Computed values

At the r2SCAN level, hexagonal Laves phase WBe2 shows a shear modulus of 186 GPa and a Young's modulus of 439 GPa.

At the r²SCAN+rVV10 level, Ba2CuGeSi2 (Imm2, #44) shows a shear modulus of 37 GPa and a Young's modulus of 91 GPa.

At the r2SCAN level, the palladium germanide Pd7Ge (Fm-3m, #225) shows a shear modulus of 40 GPa and a Young's modulus of 112 GPa.

According to r2SCAN, the barium yttrium oxide Ba3Y4O9 (R32, #155) has a shear modulus of 50 GPa and a Young's modulus of 131 GPa.